Simulation summary

Within v2-sregTM, ordered Mo0.5W0.5C (P-6m2) (lattice fixed to that of NbMoC2) is found to have a density of states within about 0.2 eV of the Fermi level of 0.198 states/eV per atom and a mean Fermi velocity of 4.741 10⁵ m/s.

Within LDA, Ti2TaSe4Te2 (P3m1) (+2% (0001) biaxial strain) (remark: doubtful: the average over energy may be far from the value at the Fermi level itself, and can even change the other way) is found to have a density of states within about 0.2 eV of the Fermi level of 0.922 states/eV per atom.

Within HSE, Ru3Mo2W3 (Pm) (at p = 20 GPa) is found to have a density of states within about 0.2 eV of the Fermi level of 0.612 states/eV per atom.

Within WC, SnIn2Ni4Ca (R-3m) is found to have a density of states within about 0.2 eV of the Fermi level of 0.528 states/eV per atom.

Within r2SCAN-L, InAuPdZr (F-43m) ((111) plane strained biaxially by +2%, remaining dimensions unchanged) is found to have a density of states within about 0.2 eV of the Fermi level of 0.471 states/eV per atom, a mean Fermi velocity of 5.576 10⁵ m/s, an energy relative to the unstrained cell of 13.36 meV/atom and a mean in-plane stress, positive in tension of 5.505 GPa.

Within r²SCAN, Cl (I4/mmm) is found to have a density of states within about 0.2 eV of the Fermi level of 0.407 states/eV per atom and a mean Fermi velocity of 12.17 10⁵ m/s.

GaTa2Cl6 (C2/m) (lattice fixed to that of V2GaCl6) was studied in r2SCAN+rVV10, where its density of states within about 0.2 eV of the Fermi level equals 0.073 states/eV per atom.

Zr4O2SbS (P-6m2) was studied in HSE, where its density of states within about 0.2 eV of the Fermi level equals 0.370 states/eV per atom.

anti-CdI2-type Ti2O was studied in LDA, where its density of states within about 0.2 eV of the Fermi level equals 0.358 states/eV per atom and its mean Fermi velocity equals 3.834 10⁵ m/s.

Within HSE, NpSbSe (P4/nmm) is found to have a density of states within about 0.2 eV of the Fermi level of 0.091 states/eV per atom, a spin polarisation near the Fermi level of 62.34 % and a largest spin moment on one atom of 3.779 μB.

Al3Mo3NbTi (Pmm2) (+4.5% [100]/[001] shear strain) was studied in v2-sregTM, where its density of states within about 0.2 eV of the Fermi level equals 0.662 states/eV per atom.

Within r²SCAN, La2Ru2SnSi (P4mm) is found to have a density of states within about 0.2 eV of the Fermi level of 0.817 states/eV per atom.

Within GGA-PBEsol, Al5Ni2Mn (I4/mmm) is found to have a density of states within about 0.2 eV of the Fermi level of 0.333 states/eV per atom, a spin polarisation near the Fermi level of -6.62 %, a largest spin moment on one atom of 2.348 μB, a magnetocrystalline anisotropy (positive for an easy axis) of 0.004 meV/atom, a magnetocrystalline anisotropy per volume (positive for an easy axis) of 0.051 MJ/m³ and an orbital moment of the most magnetic element of 0.013 μB.

Within SCAN, Ti5Se3S (Cm) is found to have a density of states within about 0.2 eV of the Fermi level of 0.709 states/eV per atom.

Hg3SnSTe3 (P3m1) (lattice fixed to that of SnCd3STe3) was studied in r²SCAN, where its density of states within about 0.2 eV of the Fermi level equals 0.072 states/eV per atom.

Within GGA-PBEsol, GaIr3Ge2 (P6/mmm) is found to have a density of states within about 0.2 eV of the Fermi level of 0.463 states/eV per atom, a shear modulus (Hill average) of 83.79 GPa, a Young's modulus (Hill average) of 220.6 GPa, an elastic constant C11 of 313.5 GPa, an elastic constant C12 of 151.5 GPa and an elastic constant C13 of 133.5 GPa.

MgTaOs2 (P4/mmm) was studied in HSE, where its density of states within about 0.2 eV of the Fermi level equals 0.511 states/eV per atom, its mean Fermi velocity equals 5.236 10⁵ m/s, its shear modulus (Hill average) equals 111.3 GPa, its Young's modulus (Hill average) equals 284.9 GPa, its elastic constant C11 equals 414.3 GPa and its elastic constant C12 equals 164.2 GPa.

Within HSE12s, CsCl-type LaSb (Pm-3m) is found to have a density of states within about 0.2 eV of the Fermi level of 0.488 states/eV per atom and a mean Fermi velocity of 4.239 10⁵ m/s.

SnAg2P2 (P-3m1) was studied in r²SCAN, where its density of states within about 0.2 eV of the Fermi level equals 0.378 states/eV per atom.

Within LDA, Rh8RuOs (P2/m) ((100) plane strained biaxially by -3%, remaining dimensions unchanged) (remark: doubtful: the average over energy may be far from the value at the Fermi level itself, and can even change the other way) is found to have a density of states within about 0.2 eV of the Fermi level of 1.065 states/eV per atom.

Within GGA-PBEsol, Ti2YAs3 (I4/mmm) is found to have a density of states within about 0.2 eV of the Fermi level of 0.712 states/eV per atom.

TaAsSe (P4/nmm) was studied in r²SCAN, where its density of states within about 0.2 eV of the Fermi level equals 0.667 states/eV per atom.

Within r²SCAN, Ta2Cr3C2N3 (P3m1) (on the lattice of Ta2Mo3C2N3) is found to have a density of states within about 0.2 eV of the Fermi level of 0.324 states/eV per atom.

Ag2ZnPd4 (Immm) was studied in HSE, where its density of states within about 0.2 eV of the Fermi level equals 0.219 states/eV per atom.

VSi4 (Im-3m) was studied in LDA, where its density of states within about 0.2 eV of the Fermi level equals 0.529 states/eV per atom.

Ta3W2Ni (Cmmm) was studied in SCAN+rVV10, where its density of states within about 0.2 eV of the Fermi level equals 0.858 states/eV per atom.

Rh2GeAs (Pmc21) was studied in WC, where its density of states within about 0.2 eV of the Fermi level equals 0.197 states/eV per atom.

Within GGA-PBEsol, Ga2PdSc2 (Amm2) is found to have a density of states within about 0.2 eV of the Fermi level of 0.679 states/eV per atom.

Within r2SCAN-L, AgCoW2 (Pmm2) is found to have a density of states within about 0.2 eV of the Fermi level of 0.802 states/eV per atom and a mean Fermi velocity of 3.275 10⁵ m/s.

Within GGA-PBEsol, Cu3Au5 (P4/mmm) is found to have a density of states within about 0.2 eV of the Fermi level of 0.278 states/eV per atom, a shear modulus (Hill average) of 35.97 GPa, a Young's modulus (Hill average) of 100.9 GPa, an elastic constant C11 of 223.5 GPa, an elastic constant C12 of 141.8 GPa and an elastic constant C13 of 160.1 GPa.

Within optB88-vdW, ordered ScIn0.8Ga0.2 (P4/mmm) is found to have a density of states within about 0.2 eV of the Fermi level of 0.932 states/eV per atom.

In6CN2 (C2/m) was studied in HSE, where its density of states within about 0.2 eV of the Fermi level equals 0.198 states/eV per atom.